Q: What does GGA-PBEsol give for orthorhombic Mn2FeNi3 intermetallic (Pmmm)?
A: The distance from iron to the furthest atom in its first coordination sphere is 2.628 angstrom.

Q: What does GGA-PBE give for Fe3PtPdNi (Amm2) (+1.6% uniaxial strain along [100])?
A: The distance from iron to the furthest atom in its first coordination sphere is 2.832 angstrom and the average transverse strain is -0.422 %.

Task: estimate the GGA-PBEsol result for orthorhombic Fe4Ni intermetallic (Fmmm) (biaxially strained by -1% in the (001) plane).
Answer: distance from iron to the furthest atom in its first coordination sphere 2.428 angstrom and out-of-plane strain ε⊥ for the (001) orientation 0.772 %

Task: estimate the GGA-PBE result for monoclinic Fe2PtNi intermetallic (P2/m) (biaxially strained by -1.5% in the (001) plane).
Answer: distance from iron to the furthest atom in its first coordination sphere 2.633 angstrom and out-of-plane strain ε⊥ for the (001) orientation 0.907 %

Task: estimate the GGA-PBEsol result for orthorhombic Fe2PtPdNi4 intermetallic (Pmmm) (biaxially strained by +1% in the (001) plane).
Answer: distance from iron to the furthest atom in its first coordination sphere 2.585 angstrom and out-of-plane strain ε⊥ for the (001) orientation -1.122 %

Task: estimate the GGA-PBEsol result for orthorhombic FePtNi2 intermetallic (Pmm2) (uniaxial [100] strain of +0.75%).
Answer: distance from iron to the furthest atom in its first coordination sphere 2.647 angstrom and average transverse strain -0.265 %

Task: estimate the GGA-PBEsol result for orthorhombic iron cobalt arsenide FeCoAs2 (Pmn2_1) (biaxially strained by +2.4% in the (001) plane).
Answer: distance from iron to the furthest atom in its first coordination sphere 2.857 angstrom and out-of-plane strain ε⊥ for the (001) orientation -2.073 %

Q: What does GGA-PBEsol give for orthorhombic FeCoNi intermetallic (Imm2) (uniaxial [010] strain of -0.5%)?
A: The distance from iron to the furthest atom in its first coordination sphere is 2.491 angstrom and the average transverse strain is 0.204 %.

Q: What does GGA-PBEsol give for orthorhombic iron nickel boride Fe3NiB2 (Fmm2) (uniaxial [001] strain of -3%)?
A: The distance from iron to the furthest atom in its first coordination sphere is 2.676 angstrom and the average transverse strain is 0.983 %.

Task: estimate the GGA-PBEsol result for MnFeCo2 (Imm2) (+1.2% biaxial strain in the (001) plane).
Answer: distance from iron to the furthest atom in its first coordination sphere 2.853 angstrom and out-of-plane strain ε⊥ for the (001) orientation -0.708 %

Task: estimate the GGA-PBEsol result for orthorhombic iron cobalt nickel boride FeCo2NiB4 (Amm2) (uniaxial [001] strain of +2.4%).
Answer: distance from iron to the furthest atom in its first coordination sphere 2.108 angstrom and average transverse strain -0.744 %

Q: What does rev-vdW-DF2 give for FeNbTe4 (Pm) (-3% biaxial strain in the (001) plane)?
A: The distance from iron to the furthest atom in its first coordination sphere is 2.961 angstrom and the out-of-plane strain ε⊥ for the (001) orientation is 3.082 %.

Task: estimate the LDA result for orthorhombic HFeO2 (Pmn2_1).
Answer: distance from iron to the furthest atom in its first coordination sphere 1.912 angstrom

Q: What does GGA-PBEsol give for orthorhombic NiFe intermetallic (Fmmm) (uniaxial [100] strain of -2%)?
A: The distance from iron to the furthest atom in its first coordination sphere is 2.646 angstrom and the average transverse strain is 0.608 %.

Q: What does GGA-PBEsol give for orthorhombic Fe3Co2Ni intermetallic (Cmmm) (uniaxial [100] strain of -1.5%)?
A: The distance from iron to the furthest atom in its first coordination sphere is 3.093 angstrom and the average transverse strain is 0.591 %.

Q: What does GGA-PBE give for monoclinic MnFePt2Ni4 intermetallic (C2/m) (uniaxial [001] strain of +1.5%)?
A: The distance from iron to the furthest atom in its first coordination sphere is 2.658 angstrom and the average transverse strain is -0.417 %.

Task: estimate the GGA-PBEsol result for Fe7Co (Immm) (+0.5% biaxial strain in the (001) plane).
Answer: distance from iron to the furthest atom in its first coordination sphere 2.433 angstrom and out-of-plane strain ε⊥ for the (001) orientation -0.382 %

Q: What does GGA-PBEsol give for orthorhombic Fe4Co3Ni intermetallic (Cmmm) (ε_biax = -1.5% in the (001) plane, all other strains zero) (remark: doubtful)?
A: The distance from iron to the furthest atom in its first coordination sphere is 2.920 angstrom.

Task: estimate the GGA-PBEsol result for monoclinic manganese iron boride MnFe3B4 (Pm) (biaxially strained by +2% in the (001) plane).
Answer: distance from iron to the furthest atom in its first coordination sphere 2.207 angstrom and out-of-plane strain ε⊥ for the (001) orientation -2.248 %

Task: estimate the GGA-PBEsol result for MnP-type FeP (biaxially strained by -2% in the (001) plane) (remark: not the ground state).
Answer: distance from iron to the furthest atom in its first coordination sphere 2.301 angstrom and out-of-plane strain ε⊥ for the (001) orientation 1.473 %

Q: What does GGA-PBE give for orthorhombic iron cobalt boride FeCoB (Amm2) (uniaxial [100] strain of +3%)?
A: The distance from iron to the furthest atom in its first coordination sphere is 2.741 angstrom and the average transverse strain is -0.916 %.

Task: estimate the GGA-PBE result for orthorhombic Fe3Co2Ni7 intermetallic (Pmmm) (biaxially strained by -3% in the (001) plane).
Answer: distance from iron to the furthest atom in its first coordination sphere 2.530 angstrom and out-of-plane strain ε⊥ for the (001) orientation 3.474 %

Task: estimate the GGA-PBEsol result for orthorhombic iron boride FeB (Pnma) (uniaxial [001] strain of +0.5%).
Answer: distance from iron to the furthest atom in its first coordination sphere 2.132 angstrom and average transverse strain -0.155 %

Task: estimate the GGA-PBEsol result for LaFeO3 (Pnma) (+1.5% biaxial strain in the (010) plane).
Answer: distance from iron to the furthest atom in its first coordination sphere 1.963 angstrom and out-of-plane strain ε⊥ for the (010) orientation -1.190 %